At the DFT (r2SCAN) level, a Zn atom (bonded to 4 O; 2.91 Å from the defect) at interstitial H (charge -1; as H on metal; nearest metals Ga at 1.6 Å, Ga at 2.6 Å, In at 2.7 Å, Zn at 2.9 Å and Ga at 3.0 Å) in non-crystalline InGaZnO4 (remark: such values missed their lab check; a learned potential made the glass; usually not the lowest form at this charge) shows a ⁶⁷Zn quadrupole coupling constant (C_Q) of -21.7 MHz and a η_Q of 0.81.